Simulation summary

Calculations on Ti substituting for Sc in ScAu<sub>2</sub> (I4/mmm, no. 139) (1 out of 9) with PBEsol yield a ΔE<sub>sub</sub> of 1.09 eV.
Calculations on Al substituting for Si (site 1 of 3) in ordered Si<sub>0.5</sub>Ge<sub>0.5</sub> (Imm2, no. 44) (1 out of 15) with PBE (remark: doubtful: it includes the strain energy of another functional's geometry) yield a ΔE<sub>sub</sub> of 0.55 eV.
Calculations on In substituting for Hg in KHgAs (P6<sub>3</sub>/mmc, no. 194) (1 out of 8) with MACE-MPA-0 (machine-learned potential) yield a ΔE<sub>sub</sub> of 0.27 eV.
With r²SCAN+rVV10, we obtain for Bi substituting for Te (site 1 of 2) in ordered In<sub>0.5</sub>Ga<sub>0.5</sub>Se<sub>0.5</sub>Te<sub>0.5</sub> (P1, no. 1) (1 out of 8) (remark: doubtful: it includes the strain energy of another functional's geometry) a ΔE<sub>sub</sub> of 1.54 eV.
Calculations on Ge substituting for Si (10-fold site) in RuPdSi<sub>4</sub> (R-3m, no. 166) (1 out of 16) with PBE yield a ΔE<sub>sub</sub> of 0.41 eV.
With rSCAN, we obtain for Cl substituting for S in InGaSSe (Cm) (1 in 9) (remark: doubtful: it includes the strain energy of another functional's geometry) a ΔE<sub>sub</sub> of 0.94 eV.
Calculations on Br substituting for Se (next to 3 Ti) in ordered Hf<sub>0.5</sub>Ti<sub>0.5</sub>Se<sub>2</sub> (P-3m1, no. 164) (1 out of 16) with PBE+D3(BJ) yield a ΔE<sub>sub</sub> of -0.52 eV.
Calculations on Mn substituting for Ru in ReRuB4 (P-6m2) (1 in 4) with PET-OMat-S (machine-learned potential) yield a ΔE<sub>sub</sub> of -0.01 eV.
Calculations on Bi substituting for Se in ordered Hf<sub>0.5</sub>Zr<sub>0.5</sub>S<sub>1.5</sub>Se<sub>0.5</sub> (P3m1, no. 156) (1 out of 4) with LDA (remark: doubtful: it includes the strain energy of another functional's geometry) yield a ΔE<sub>sub</sub> of 2.46 eV.
With r2SCAN, we obtain for Ga substituting for Sn in Ag3Zn3CdSn (Pmm2) (1 in 4) (remark: doubtful: it includes the strain energy of another functional's geometry) a ΔE<sub>sub</sub> of -0.19 eV.
Calculations on B at a substitutional site (site 2 of 2) in 4H-germanium (1 out of 32) with optB86b-vdW (remark: doubtful: it includes the strain energy of another functional's geometry) yield a ΔE<sub>sub</sub> of 1.00 eV.
With PBE, we obtain for Ge substituting for Si (next to 1 Mo, 5 Pt and 2 Si) in MoPt<sub>2</sub>Si<sub>3</sub> (Pmc2<sub>1</sub>, no. 26) (1 out of 12) (remark: doubtful: it includes the strain energy of another functional's geometry) a ΔE<sub>sub</sub> of 0.50 eV.
Calculations on Se substituting for Te in SnSiTe (P4/nmm, no. 129) (1 out of 8) with LDA (remark: doubtful: it includes the strain energy of another functional's geometry) yield a ΔE<sub>sub</sub> of -0.33 eV.
Calculations on Al substituting for In (next to 3 In and 11 Li) in Li<sub>5</sub>In<sub>4</sub> (P-3m1, no. 164) (1 out of 16) with PBEsol yield a ΔE<sub>sub</sub> of 0.43 eV.
With PET-OMAD-S (machine-learned potential), we obtain for Ta substituting for Zr in ZrWAlC (P-6m2) (1 in 8) a ΔE<sub>sub</sub> of 0.30 eV.
With r2SCAN, we obtain for Sb substituting for Ti in Ti<sub>3</sub>Si<sub>3</sub>N<sub>8</sub> (P-6, no. 174) (1 out of 6) (remark: doubtful: it includes the strain energy of another functional's geometry) a ΔE<sub>sub</sub> of 6.35 eV.
With PBE, we obtain for N substituting for S (next to 3 W) in ordered W<sub>0.5</sub>Mo<sub>0.5</sub>S<sub>2</sub> (P-6m2, no. 187) (1 out of 16) (remark: doubtful: it includes the strain energy of another functional's geometry) a ΔE<sub>sub</sub> of 1.39 eV.
Calculations on Sn substituting for Ti in titanium dioxide (Pnma, no. 62) (1 out of 8) with WC (remark: doubtful: it includes the strain energy of another functional's geometry) yield a ΔE<sub>sub</sub> of 4.80 eV.
With PBE, we obtain for Sn substituting for Al in Al<sub>2</sub>Cu (P-3m1, no. 164) (1 out of 18) a ΔE<sub>sub</sub> of 1.00 eV.
With r2SCAN, we obtain for Ta substituting for Zr in Zr2Rh4AlPb (R-3m) (1 in 8) a ΔE<sub>sub</sub> of 1.02 eV.
With PBE, we obtain for In substituting for Mg in C14 Laves phase MgZn<sub>2</sub> (1 out of 12) (remark: doubtful: it includes the strain energy of another functional's geometry) a ΔE<sub>sub</sub> of 0.73 eV.
Calculations on Ru substituting for Fe in CsCl-type TiFe (1 out of 16) with PBEsol yield a ΔE<sub>sub</sub> of -0.41 eV.
With PBE, we obtain for Ag substituting for Hg in ordered Hg<sub>0.5</sub>Zn<sub>0.5</sub>CO<sub>3</sub> (R-3, no. 148) (1 out of 4) a ΔE<sub>sub</sub> of 0.70 eV.
Calculations on N substituting for C (site 5 of 6) in NbSiC<sub>2</sub> (P3m1, no. 156) (1 out of 18) with r2SCAN yield a ΔE<sub>sub</sub> of -1.29 eV.